{"formula": "ZrCp(NMe2)3 adsorbed on bare bixbyite In2O3(111)", "case": "molecular adsorption, coverage 0.56 nm⁻²", "xc": "r²SCAN+rVV10", "min. d(N–In), adsorbate N to surface In [Å]": 2.31, "min. d(Zr–O), adsorbate Zr to surface O [Å]": 2.23, "largest Δd(Zr-N) on adsorption [Å]": 0.231, "largest Δd(Zr-C) on adsorption [Å]": 0.095, "largest Δd(C-N) on adsorption [Å]": 0.023}